PbBi$_{3}$Fe$_{3}$TiO$_{12}$ [P1] by HSE06 (remark: not the ground state) => unit cell dimension a 5.348 Å, lattice parameter b 6.084 Å, c lattice constant 9.555 Å